In₄AlP₂As₃ (#44), neutral indium-on-arsenic antisite (In_As) (site 3 of 3), 30-site supercell, all Δμ = 0 relative to the elemental phases by r2SCAN+D3(BJ) -> E_form 3.21 eV
FeZrAs₂ (#129), neutral arsenic-on-iron antisite (As_Fe), 32-site supercell, all Δμ = 0 relative to the elemental phases by vdW-DF-cx (remark: doubtful: it includes the strain energy of another functional's geometry) -> E_form 2.70 eV
CaSn3Se4 (Cmmm), neutral Sn vacancy (site 2 of 2), 32-atom cell, from the pure elements by rev-vdW-DF2 (remark: doubtful: it includes the strain energy of another functional's geometry) -> E_form 1.40 eV
PbAl₂ZrO₆ (#146), neutral zirconium-on-lead antisite (Zr_Pb), 70-site supercell, all Δμ = 0 relative to the elemental phases by HSE06 (remark: doubtful: it includes the strain energy of another functional's geometry) -> E_form -1.23 eV
V₆Al₂C (#71), neutral vanadium monovacancy (v_V) (14-fold site), 36-site supercell, all Δμ = 0 relative to the elemental phases by SevenNet-l3i5 (machine-learned potential) (remark: doubtful: it relaxed to a cell whose proportions differ from the given one's by over 8%) -> E_form 2.35 eV
MgTi4N5 (Immm), neutral Ti-on-Mg antisite, 50-atom cell, from the pure elements by PBEsol -> E_form -1.98 eV
ordered Sn₀.₁₂₅Ge₀.₈₇₅ (#146), neutral germanium monovacancy (V_Ge) (site 3 of 3), supercell of 32 atoms, under germanium-rich conditions by SevenNet-l3i5 (machine-learned potential) -> E_form 0.68 eV
LiH2AsOF6 (Imma), neutral H vacancy, 44-atom cell, from the pure elements by HSE06 (remark: doubtful: it includes the strain energy of another functional's geometry) -> E_form 3.32 eV
Sr₅Ga₂Al₃Sn (#187), neutral aluminum monovacancy (V_Al), 33-site supercell, all Δμ = 0 relative to the elemental phases by PBEsol -> E_form 1.66 eV
Ca2Rh3NiGa4 (P-4m2), neutral Rh-on-Ga antisite (site 3 of 3), 30-atom cell, from the pure elements by GAM (remark: doubtful: it includes the strain energy of another functional's geometry) -> E_form 1.89 eV
Ca2PdAu3In2 (P3m1), neutral Au vacancy (next to 3 Au, 4 Ca, 3 In and 1 Pd), 32-atom cell, from the pure elements by WC (remark: doubtful: it includes the strain energy of another functional's geometry) -> E_form 1.21 eV
LiHfPtAl (F-43m), neutral Li vacancy, 32-atom cell, from the pure elements by r²SCAN -> E_form 0.87 eV
AlSeO₄F (#2), neutral aluminum monovacancy (V_Al) (site 1 of 2), 28-site supercell, all Δμ = 0 relative to the elemental phases by MACE-MPA-0+D3(BJ) (machine-learned potential) (remark: doubtful) -> E_form 13.56 eV
Cd₃ZnSe₂Te₂ (#25), neutral zinc-on-cadmium antisite (Zn_Cd) (site 3 of 3), 32-site supercell, all Δμ = 0 relative to the elemental phases by r²SCAN -> E_form 0.00 eV
In₈P₆AsSb (#6), neutral phosphorus monovacancy (V_P) (site 4 of 6), 32-site supercell, all Δμ = 0 relative to the elemental phases by BLYP+D3 (remark: doubtful: it includes the strain energy of another functional's geometry) -> E_form 2.37 eV
Pd₆CuGa (#123), neutral copper-on-palladium antisite (Cu_Pd) (site 1 of 2), 32-site supercell, all Δμ = 0 relative to the elemental phases by MACE-MPA-0 (machine-learned potential) -> E_form -0.10 eV
Ga5AlAs2Sb4 (Pmm2), neutral As-on-Ga antisite (site 1 of 5), 24-atom cell, from the pure elements by SevenNet-0 (machine-learned potential) -> E_form 1.10 eV
C15 YbAl₂, neutral aluminum monovacancy (V_Al), supercell of 24 atoms, under ytterbium-rich conditions by PBEsol -> E_form 1.11 eV
MgZn₂S₃ (#119), neutral copper interstitial defect (Cuᵢ), 30-site supercell, all Δμ = 0 relative to the elemental phases by PBEsol -> E_form 2.68 eV
VFe₄Au (#216), neutral vanadium-on-iron antisite, 24-site supercell, all Δμ = 0 relative to the elemental phases by MACE-MPA-0 (machine-learned potential) -> E_form -0.12 eV
Zr₄C₂NO (#166), neutral hydrogen interstitial defect (Hᵢ), 32-site supercell, all Δμ = 0 relative to the elemental phases by LDA (remark: doubtful: it includes the strain energy of another functional's geometry) -> E_form 0.32 eV
Hf3TiIr12 (P4/mmm), neutral Ir vacancy (site 4 of 5), 32-atom cell, from the pure elements by r²SCAN -> E_form 2.83 eV
CrB₂ (#194), neutral chromium-on-boron antisite (Cr_B) (site 2 of 3), supercell of 48 atoms, under chromium-rich conditions by r2SCAN+rVV10 -> E_form 5.53 eV
NbRu3Al2 (P4/mmm), neutral Nb vacancy, 24-atom cell, from the pure elements by vdW-DF2 (remark: doubtful: it includes the strain energy of another functional's geometry) -> E_form 2.09 eV
BaZn₂Bi₂ (#139), neutral barium monovacancy (V_Ba), 25-site supercell, all Δμ = 0 relative to the elemental phases by PBEsol -> E_form 3.09 eV
Zn₂TiO₄ (#227), neutral titanium monovacancy (V_Ti), 28-site supercell, all Δμ = 0 relative to the elemental phases by r²SCAN -> E_form 14.47 eV
Pb₅Sn₂Se₇ (#2), neutral lead-on-selenium antisite (Pb_Se) (next to 4 Pb and 2 Sn), 28-site supercell, all Δμ = 0 relative to the elemental phases by HSE06 (remark: doubtful: it includes the strain energy of another functional's geometry) -> E_form 2.76 eV
Cu2HgGeSe2Te2 (Fmm2), neutral Se-on-Ge antisite, 32-atom cell, from the pure elements by MACE-MPA-0 (machine-learned potential) -> E_form 1.15 eV
ordered Zr₀.₂₅Ti₀.₇₅Au (#99), neutral oxygen interstitial defect (Oᵢ), 32-site supercell, all Δμ = 0 relative to the elemental phases by HSE06 (remark: doubtful: it includes the strain energy of another functional's geometry) -> E_form -4.53 eV
Sr2Ir2GaSi (P4mm), neutral Ir-on-Ga antisite, 24-atom cell, from the pure elements by PET-MAD-S 1.6 (machine-learned potential) -> E_form 1.90 eV
HfTa₃Nb₂N₆ (#156), neutral niobium monovacancy (V_Nb) (site 1 of 2), 48-site supercell, all Δμ = 0 relative to the elemental phases by r²SCAN -> E_form 2.30 eV
ordered Hf₀.₇₅Zr₀.₂₅Ru (#47), neutral hafnium monovacancy (V_Hf) (site 2 of 2), 32-site supercell, all Δμ = 0 relative to the elemental phases by rev-vdW-DF2 (remark: doubtful: it includes the strain energy of another functional's geometry) -> E_form 4.13 eV